First-principles data

- Ag2CdSiTeS3 (space group Cm): r2SCAN average on-site IFC (Ag) 45 N/m, average on-site IFC (Cd) 76 N/m, average on-site IFC (Si) 250 N/m, average on-site IFC (Te) 122 N/m, average on-site IFC (S) 141 N/m
- Ba5Re3O15Cl (space group P63cm): r2SCAN average on-site IFC (Ba) 89 N/m, average on-site IFC (Re) 984 N/m, average on-site IFC (O) 245 N/m, average on-site IFC (Cl) 26 N/m
- CuRu3O12 (space group R3c): r2SCAN average on-site IFC (Cu) 111 N/m, average on-site IFC (Ru) 1020 N/m, average on-site IFC (O) 258 N/m
- Na3MoO4Cl (space group P4/nmm): r2SCAN average on-site IFC (Na) 48 N/m, average on-site IFC (Mo) 979 N/m, average on-site IFC (O) 249 N/m, average on-site IFC (Cl) 59 N/m
- CaGe2O5 (space group Pbam): r2SCAN average on-site IFC (Ca) 156 N/m, average on-site IFC (Ge) 450 N/m, average on-site IFC (O) 258 N/m
- Nb2NiSe2S4 (space group C2/m): r2SCAN+rVV10 average on-site IFC (Ni) 202 N/m, average on-site IFC (Nb) 270 N/m, average on-site IFC (Se) 131 N/m, average on-site IFC (S) 164 N/m
- KMnPO3F3 (space group P2_1/c): r2SCAN+U average on-site IFC (K) 38 N/m, average on-site IFC (Mn) 377 N/m, average on-site IFC (P) 1036 N/m, average on-site IFC (O) 364 N/m, average on-site IFC (F) 152 N/m
- HgSnS (space group P2_1/m): r2SCAN+rVV10 average on-site IFC (Hg) 24 N/m, average on-site IFC (Sn) 84 N/m, average on-site IFC (S) 80 N/m
- Al4(P2S6)3 (space group C2): r2SCAN+rVV10 average on-site IFC (Al) 123 N/m, average on-site IFC (P) 392 N/m, average on-site IFC (S) 164 N/m
- AgBi2RhO6 (space group R3): r2SCAN average on-site IFC (Ag) 65 N/m, average on-site IFC (Bi) 211 N/m, average on-site IFC (Rh) 533 N/m, average on-site IFC (O) 144 N/m
- aluminum niobate (space group C2/m): r2SCAN average on-site IFC (Al) 283 N/m, average on-site IFC (Nb) 619 N/m, average on-site IFC (O) 267 N/m
- MnSnO4 (space group I-4m2): r2SCAN+U average on-site IFC (Mn) 356 N/m, average on-site IFC (Sn) 460 N/m, average on-site IFC (O) 232 N/m
- barium zinc oxysulfide (space group Cmcm): r2SCAN average on-site IFC (Ba) 84 N/m, average on-site IFC (Zn) 145 N/m, average on-site IFC (O) 123 N/m, average on-site IFC (S) 113 N/m
- BaSrMgSbAs (space group Cmc2_1): r2SCAN+rVV10 average on-site IFC (Ba) 76 N/m, average on-site IFC (Sr) 58 N/m, average on-site IFC (Mg) 66 N/m, average on-site IFC (Sb) 82 N/m, average on-site IFC (As) 80 N/m
- MgMnO2 (space group R-3m): r2SCAN+U average on-site IFC (Mg) 166 N/m, average on-site IFC (Mn) 142 N/m, average on-site IFC (O) 158 N/m
- BaV2F12 (space group C2): r2SCAN+rVV10 average on-site IFC (Ba) 92 N/m, average on-site IFC (V) 688 N/m, average on-site IFC (F) 163 N/m